Computed values

Formula; System; Theory; Result
gaseous Al(OH)3⁺; doublet, cation of: trihydroxoaluminium; ωB97X-D3(BJ); "Hirshfeld partial charge on aluminum 0.96 e; minimum q_Hirshfeld among the OH ligands -0.13 e; highest net Hirshfeld charge of any hydroxido ligand 0.09 e; Hirshfeld spin density on Al 0.01; lowest spin population of any hydroxido ligand from Hirshfeld analysis 0.00; maximum Hirshfeld spin population on a single hydroxo ligand 0.51"
gaseous AlH(NHMe)⁻; singlet, anion of: hydrido(methylamido)aluminium; ωB97X-D3(BJ); "Hirshfeld partial charge on aluminum -0.31 e; Hirshfeld atomic charge of the terminal H on the Al centre -0.28 e; Hirshfeld charge on the methylamido ligand -0.41 e"
gaseous AlCl2(OCH2CF3); name: dichloro(2,2,2-trifluoroethoxo)aluminium; ωB97X-D3(BJ); "Hirshfeld partial charge on aluminum 0.51 e; q_Hirshfeld per Cl atom -0.22 e; Hirshfeld charge on the 2,2,2-trifluoroethoxo ligand -0.09 e"
gaseous Al(OMe)3⁺; doublet, rearranged, cation of: trimethoxoaluminium; ωB97X-D3(BJ); "Hirshfeld partial charge on aluminum 0.86 e; Hirshfeld spin density on Al 0.03"
gaseous AlBr3(SMe2); name: tribromo(dimethyl sulfide)aluminium; ωB97X-D3(BJ); "Hirshfeld partial charge on aluminum 0.29 e; q_Hirshfeld per Br atom -0.21 e; Hirshfeld charge on the dimethyl sulfide ligand 0.35 e"
gaseous Al(OAc)2⁺; singlet, cation of: bis(acetato)aluminium; ωB97X-D3(BJ); "Hirshfeld partial charge on aluminum 0.84 e; Hirshfeld charge on each acetato ligand 0.08 e"
gaseous AlBrI⁻; singlet, anion of: bromoiodoaluminium; ωB97X-D3(BJ); "Hirshfeld partial charge on aluminum -0.12 e; Hirshfeld partial charge on bromine -0.42 e; Hirshfeld partial charge on iodine -0.46 e"
gaseous AlCl2(NEt2)⁻; doublet, anion of: dichloro(diethylamido)aluminium; ωB97X-D3(BJ); "Hirshfeld partial charge on aluminum 0.13 e; q_Hirshfeld per Cl atom -0.36 e; Hirshfeld charge of the diethylamido group -0.41 e; Hirshfeld spin density on Al 0.73; Hirshfeld spin population ρ_spin of each Cl 0.08; net Hirshfeld spin of the N(C2H5)2 fragment 0.11"